thermal ALD of Ti<sub>5</sub>Si<sub>3</sub> with an Ti[N(CH<sub>3</sub>)<sub>2</sub>]4 half-cycle followed by a Si<sub>3</sub>H<sub>8</sub> half-cycle on Si/Ti-terminated Ti<sub>5</sub>Si<sub>3</sub>(0001), doses: 10 Pa for 2 s then 100 Pa for 10 s, with 5 s purges
functional: a mean-field microkinetic model on RPBE//rev-vdW-DF2 (worse than guessing on published processes)
remark: this model missed its lab check; the model has no sink for the precursor's carbon, so any that stays limits growth; no growth of Ti5Si3; that may be false, as this functional puts deposition too far uphill
net areal density of Si atoms added per cycle at 100 °C: 0.00 atoms/nm²
net areal density of Ti atoms added per cycle at 100 °C: 0.00 atoms/nm²
net areal density of Si atoms added per cycle at 200 °C: 0.00 atoms/nm²
net areal density of Ti atoms added per cycle at 200 °C: 0.00 atoms/nm²
net areal density of Si atoms added per cycle at 300 °C: 0.00 atoms/nm²
net areal density of Ti atoms added per cycle at 300 °C: 0.00 atoms/nm²

thermal Ti(C<sub>6</sub>H<sub>6</sub>)<sub>2</sub>/SiH<sub>3</sub>CH<sub>3</sub> ALD of TiSi<sub>2</sub> on C54-TiSi<sub>2</sub>(131) with Si/Ti termination (a < b < c setting), doses: 10 Pa for 2 s then 100 Pa for 10 s, with 5 s purges
functional: a mean-field microkinetic model on rev-vdW-DF2 (worse than guessing on published processes)
remark: this model missed its lab check; the model has no sink for the precursor's carbon, so any that stays limits growth; saturation is unsure, as dense layers rebuild the surface; no growth of TiSi2, with solid C favoured; that may be false, as this functional puts deposition too far uphill
net areal density of Si atoms added per cycle at 200 °C: 0.00 atoms/nm²
net areal density of Ti atoms added per cycle at 200 °C: 0.00 atoms/nm²

Ti(N(CH<sub>3</sub>)<sub>2</sub>)4/SiH<sub>4</sub> thermal ALD of TiSi on the Si-terminated TiSi(210) surface (axes b < c < a), doses: 10 Pa for 2 s then 100 Pa for 10 s, with 5 s purges
functional: a mean-field microkinetic model on rev-vdW-DF2 (worse than guessing on published processes)
remark: this model missed its lab check; growth from the precursor alone may be false; the model has no sink for the precursor's carbon, so any that stays limits growth; saturation is unsure, as dense layers rebuild the surface; no growth of TiSi, with solid C favoured; that may be false, as this functional puts deposition too far uphill; the precursor alone deposits more if its residues can form a compound
net areal density of Si atoms added per cycle at 300 °C: 0.0054 atoms/nm²
net areal density of Ti atoms added per cycle at 300 °C: 0.00 atoms/nm²

thermal ALD of ZrSi2 on Si-terminated ZrSi2(021) (axes c < a < b) from ZrI4, then SiHCl3, then H2, doses: 10 Pa for 2 s then 100 Pa for 10 s then 100 Pa for 10 s, with 5 s purges
functional: a mean-field microkinetic model on RPBE//rev-vdW-DF2 (worse than guessing on published processes)
remark: this model missed its lab check; some by-products' volatility is assumed; saturation is unsure, as dense layers rebuild the surface; no growth of ZrSi2; that may be false, as this functional puts deposition too far uphill
net areal density of Si atoms added per cycle at 100 °C: 0.00 atoms/nm²
net areal density of Zr atoms added per cycle at 100 °C: 0.00 atoms/nm²
net areal density of Si atoms added per cycle at 200 °C: 0.00 atoms/nm²
net areal density of Zr atoms added per cycle at 200 °C: 0.00 atoms/nm²
net areal density of Si atoms added per cycle at 300 °C: 0.00 atoms/nm²
net areal density of Zr atoms added per cycle at 300 °C: 0.00 atoms/nm²

thermal ALD of Mo3Si on Si-terminated Mo3Si(110) from MoF6, then SiHCl3, then H2, doses: 10 Pa for 2 s then 100 Pa for 10 s then 100 Pa for 10 s, with 5 s purges
functional: a mean-field microkinetic model on r²SCAN+rVV10//rev-vdW-DF2 (worse than guessing on published processes)
remark: this model missed its lab check; some by-products' volatility is assumed; saturation is unsure, as dense layers rebuild the surface; no growth of Mo3Si; that may be false, as this functional puts deposition too far uphill; not yet steady
net areal density of Si atoms added per cycle at 100 °C: 0.27 atoms/nm²